DFT results

Zr2CoIrBi2 (Pm) | r2SCAN | electron density of states mass 2.5 m_e | effective density of conduction states at 300 K 1e+20 per cm³ | distance to the next conduction band 0.22 eV | hole mass 0.82 m_e | hole density of states mass 1.3 m_e | effective density of valence states at 300 K 3.8e+19 per cm³
K2PdH2F8 (P2_1/c) | r2SCAN | electron density of states mass 10 m_e | effective density of conduction states at 300 K 8.2e+20 per cm³ | distance to the next conduction band 0.00 eV | hole mass 12 m_e | hole density of states mass 19 m_e | effective density of valence states at 300 K 2.1e+21 per cm³
BiInTa2O8 (P-1) | r2SCAN | electron density of states mass 5.8 m_e | effective density of conduction states at 300 K 3.5e+20 per cm³ | distance to the next conduction band 0.05 eV | hole mass 6.1 m_e | hole density of states mass 10 m_e | effective density of valence states at 300 K 7.9e+20 per cm³
CsIOF4 (Pnma) | r2SCAN | electron density of states mass 5.1 m_e | effective density of conduction states at 300 K 2.9e+20 per cm³ | distance to the next conduction band 0.00 eV | hole mass 18 m_e | hole density of states mass 19 m_e | effective density of valence states at 300 K 2e+21 per cm³
Cs3TlCe2S6 (C2/m) | r2SCAN+rVV10 | electron density of states mass 32 m_e | effective density of conduction states at 300 K 4.5e+21 per cm³ | distance to the next conduction band 0.00 eV | hole mass 1.7 m_e | hole density of states mass 1.9 m_e | effective density of valence states at 300 K 6.4e+19 per cm³
BaFe2(P2O7)F2 (Pmmn) | r2SCAN+U | electron density of states mass 8.3 m_e | effective density of conduction states at 300 K 6e+20 per cm³ | distance to the next conduction band of its spin 0.00 eV | hole density of states mass 34 m_e | effective density of valence states at 300 K 5e+21 per cm³ | distance to the next valence band of its spin 0.00 eV
Sr2SnO2Se2 (C2/m) | r2SCAN | electron density of states mass 1.5 m_e | effective density of conduction states at 300 K 4.5e+19 per cm³ | distance to the next conduction band 1.94 eV | hole mass 0.97 m_e | hole density of states mass 3.0 m_e | effective density of valence states at 300 K 1.3e+20 per cm³
Rb3AlO3 (C2/m) | r2SCAN | electron density of states mass 0.40 m_e | effective density of conduction states at 300 K 6.4e+18 per cm³ | distance to the next conduction band 1.92 eV | hole mass 11 m_e | hole density of states mass 8.4 m_e | effective density of valence states at 300 K 6.1e+20 per cm³